| formula | space group | functional | result |
|---|---|---|---|
| AgGa4Al | No. 15 | r2SCAN meta-GGA | ε2 at 0.5 eV excluding the intraband (Drude) term 224; ε2 at 0.75 eV excluding the intraband (Drude) term 115; ε2 at 1 eV excluding the intraband (Drude) term 69; ε2 at 1.25 eV excluding the intraband (Drude) term 52; ε2 at 1.5 eV excluding the intraband (Drude) term 41; ε2 at 2 eV excluding the intraband (Drude) term 26 |
| Ni3PdN | Pm-3m | r2SCAN meta-GGA | reflectivity at 450 nm 38 %; reflectivity at 550 nm 44 %; reflectivity at 633 nm 55 %; reflectivity at 650 nm 57 % |
| NdMoReO8 | No. 14 | r2SCAN meta-GGA | oxygen 2p occupation number per atom 4.7; mean energy of the filled oxygen 2p states measured from the valence band edge -2.01 eV |
| UBi | R-3m | r2SCAN+rVV10 | ε2 at 3 eV excluding the intraband (Drude) term 12; ε2 at 5 eV excluding the intraband (Drude) term 12 |